Calculated properties

| Crystal | Symmetry | Theory | Result |
|---|---|---|---|
| Cu$_2$SnO$_5$ | P1, no. 1 | r²SCAN+rVV10 | volume 11.5 Å³/atom |
| ThFe$_2$B$_2$ | P6$_2$22, no. 180 | PBEsol+DMFT at 600 K with a fixed double counting | magnetic-ion share of the DMFT DOS at the gap edge where that share is smaller (0 if gapless or if a wide band sets the gap) 0.00 % |
| SrBi2NiSe5 | P-1 | DFT (r2SCAN) | ρ 6.03 g/cc; energy above the convex hull of competing phases 44 meV per atom; E$_{coh}$ 3.43 eV atom⁻¹; total density of states (TDOS) at E$_F$ 0.16 per eV per atom |
| Sc$_4$Ge$_4$NO$_2$F$_{27}$ | Pm, no. 6 | r²SCAN+rVV10 | ρ 2.98 g/cc; energy above the convex hull of competing phases 108 meV per atom; E$_{coh}$ 4.85 eV atom⁻¹ |
| Nb2Ni3P4 | P-3m1 | DFT (r2SCAN) | volume 13.9 Å³/atom |
| CuGe$_2$Sb$_2$ | Pm, no. 6 | r²SCAN+rVV10 | ρ 6.36 g/cc; energy above the convex hull of competing phases 64 meV per atom; E$_{coh}$ 3.51 eV atom⁻¹; total density of states (TDOS) at E$_F$ 0.16 per eV per atom |
| BaTeO$_2$(SO$_4$) | P2$_1$/c, no. 14 | r²SCAN+rVV10 | ρ 4.68 g/cc; energy above the convex hull of competing phases 40 meV per atom; E$_{coh}$ 4.78 eV atom⁻¹ |
| CaMoN$_3$ | C2/m, no. 12 | hybrid DFT (HSE06) | calculated lowest direct bandgap 1.76 eV |